Calculated properties

NbVN$_2$ (P$\bar{6}$m2), Sn on the Nb site (site 2 of 2), substituted fraction x = 1/12 by HSE06 -> substitution energy 6.24 eV
A15 Mo$_3$Si, Pb on the Si site, substituted fraction x = 1/8 by vdW-DF-cx (remark: doubtful: it includes the strain energy of another functional's geometry) -> substitution energy 3.51 eV
Sr2MgGa3Al4 (C222), Si substituting for Ga (5-fold site), 1 in 9 by BLYP (remark: doubtful: it includes the strain energy of another functional's geometry) -> substitution energy 0.43 eV
WO$_3$ (P$\bar{4}$2$_1$m), Sn on the W site, substituted fraction x = 1/8 by PBEsol (remark: doubtful: the cells may differ in a second way, such as a distortion that only some of them made, so their differences needn't come from the stated change) -> substitution energy 6.41 eV
delta-Pd2Al3 (P-3m1), Lu substituting for Pd, 1 in 12 by optB88-vdW (remark: doubtful: it includes the strain energy of another functional's geometry) -> substitution energy 3.16 eV
G-phase MnAl$_{12}$, Bi on the Mn site, substituted fraction x = 1/4 by r2SCAN+rVV10 -> substitution energy 5.22 eV
Ti$_3$Ta$_3$Ge$_4$ (C2), Si on the Ge site (site 2 of 3), substituted fraction x = 1/12 by vdW-DF3-opt1 (remark: doubtful: it includes the strain energy of another functional's geometry) -> substitution energy -0.36 eV
Mg2CdZnTe4 (Amm2), Cu substituting for Cd, 1 in 4 by PET-OMat-S (machine-learned potential) -> substitution energy 0.97 eV
Sr8AuP5 (I-4), As substituting for P (site 2 of 2), 1 in 10 by r2SCAN -> substitution energy -0.18 eV
HfNb$_3$V$_2$N$_6$ (P3m1), Ti on the Hf site, substituted fraction x = 1/4 by PBEsol -> substitution energy -0.45 eV
rhombohedral As$_2$Te$_3$, Pb on the As site, substituted fraction x = 1/14 by r2SCAN+D3(BJ) -> substitution energy -0.53 eV
Sr$_2$Ag$_3$Zn (Fmmm), Na on the Sr site (next to 8 Ag and 4 Zn), substituted fraction x = 1/12 by MACE-MPA-0 (machine-learned potential) -> substitution energy 1.05 eV
BeHgS$_2$ (R3m), Sb on the Hg site, substituted fraction x = 1/13 by PET-OMAD-S+D3(BJ) (machine-learned potential) -> substitution energy 0.19 eV
Fe$_2$Si (P$\bar{3}$m1), vanadium on the Fe site (next to 2 Fe and 6 Si), substituted fraction x = 1/24 by PBEsol -> substitution energy 0.55 eV
hexagonal Ni$_3$In, Co on the Ni site, substituted fraction x = 1/18 by SevenNet-l3i5 (machine-learned potential) -> substitution energy 0.45 eV
Mo$_2$Co$_2$Ni$_3$Si$_8$ (R3m), Ge on the Si site (site 6 of 8), substituted fraction x = 1/24 by HSE06 -> substitution energy 0.26 eV
Pd$_2$Si (Fm$\bar{3}$m), As on the Si site, substituted fraction x = 1/8 by HSE06 (remark: doubtful: it includes the strain energy of another functional's geometry) -> substitution energy 0.97 eV
KAuSe (Cmcm), Zn on the Au site, substituted fraction x = 1/8 by PBEsol -> substitution energy 1.18 eV
Mg$_2$NiCu$_3$ (R$\bar{3}$m), Ca on the Mg site, substituted fraction x = 1/8 by BLYP (remark: doubtful: it includes the strain energy of another functional's geometry) -> substitution energy -0.09 eV
Ti$_{10}$Ge$_3$Si$_3$ (Amm2), Sb on the Si site (site 2 of 2), substituted fraction x = 1/6 by PET-OMAD-S (machine-learned potential) -> substitution energy 0.86 eV
SrTiSi$_2$O$_7$ (Cmcm), Sn on the Si site, substituted fraction x = 1/8 by HSE06 -> substitution energy 5.68 eV
chalcopyrite MgSiAs$_2$ (I$\bar{4}$2d), Fe on the Si site, substituted fraction x = 1/8 by MS-PBEl -> substitution energy 1.82 eV
Mo$_3$Ge$_4$Si$_2$ (C2/m), Ga on the Ge site (next to 3 Ge, 5 Mo and 2 Si), substituted fraction x = 1/12 by r2SCAN+SOC (remark: doubtful: it includes the strain energy of another functional's geometry) -> substitution energy -0.16 eV
Ti$_3$AlC (C2/m), Sb on the Ti site, substituted fraction x = 1/21 by PBEsol -> substitution energy 3.78 eV